We ran B2GP-PLYP-D3(BJ)//ωB97X-D3(BJ) on the gas-phase dissociative electron attachment e⁻ + GeH2I2 → GeH2I⁻ + I (remark: not checked against measurements) and found that its thermochemical threshold energy at 0 K is 0.29 eV.
When the isolated neutral Pd–Xe diatomic system (lowest electronic state found, relative to the separate atoms) is calculated with scalar-relativistic Hartree-Fock (remark: not checked against measurements), the interaction energy (1.4 Å apart) is 49.55 eV, the interaction energy (1.5 Å apart) is 32.55 eV, the interaction energy (1.6 Å apart) is 21.44 eV, the interaction energy (1.8 Å apart) is 9.218 eV, the interaction energy (2 Å apart) is 3.868 eV and the interaction energy (2.2 Å apart) is 1.596 eV.
We ran rev-vdW-DF2 on an ordered monolayer of the phosphonic acid C12H27O3P (R-PO(OH)2 → RPO3H* + ½ H2, R = dodecyl) on clean Cu(111) (4.55 molecules per nm², 1 per cell) (remark: this kind of calculation missed its lab check) and found that its monolayer thickness (from the uncoated surface's top atom to the molecules', not counting H) is 14.9 Å.
We ran r²SCAN+rVV10 on the etch step *Zr + *OH + HCl(g) → *Zr-Cl + H2O(g) (HCl turning OH into H2O) on hydroxylated monoclinic ZrO2(001), with 7.5 bridging OH per nm² (1.07 nm² cell) (remark: not checked against measurements) and found that its adsorption energy before reaction (negative if bound) is -0.41 eV, its reaction energy (from the separated reactants to the separated products) is 0.23 eV, its reaction energy (from the separated reactants to the separated products, at the best site found) is 0.01 eV and its reaction energy (from the separated reactants to the adsorbed products, before desorption) is -0.98 eV.
When the reaction Co(acac)3(g) + 2/3 Si3H8(g) → CoSi2(s) + 2 CH3CCH(g) + 3 CH2CO(g) + 3 CO(g) + 37/6 H2(g) (acac: acetylacetonate) is calculated with ωB97M-V with measured sublimation enthalpies and rev-vdW-DF2's formation energy of the solid (remark: this method missed its lab check), the reaction enthalpy at 298 K is 8.92 eV.
We ran r²SCAN-D4/SMD//B3LYP-D4 with 12 explicit outer waters on [Ir(OH)(H2O)5]2+ = [Ir(OH)2(H2O)4]+ + H+ (aqueous) (remark: the same calculation in ωB97M-V/SMD missed its lab check; the method's mean absolute error on like measurements is 2.6 log units) and found that its pKa at 25 °C is 1.4.
When hexagonal SiC (4H, P6₃mc) with 1.0×10²¹ B atoms/cm³ occupying 2.08% of the C positions (periodic array of neutral dopants, site beside 4 Si (quasi-cubic), at the undoped r2SCAN lattice, site symmetry 3m, no spin-orbit coupling) is calculated with TASK on r²SCAN geometries (remark: not checked against measurements; another form is close in energy, and other methods may prefer it), the share of the conduction band edge on B is 0.7 % and the spin splitting of the conduction band edge (minority minus majority) is 0.003 eV.
We ran r²SCAN+rVV10 on the reaction HCl(g) → HCl(surface, split or whole) on 4H-SiC(0001), with one H on each top Si atom, after adsorbing 2.0 HCl per nm² (0.98 nm² cell) (remark: this method missed its lab check on metals; a rebuilt layer, which a real surface needn't reach; on the hexagonally stacked one of this polytype's two terraces) and found that its mean reaction energy (from zero up to this coverage) is -0.59 eV and its mean reaction energy (from 1.0 per nm² up to this coverage) is -1.55 eV.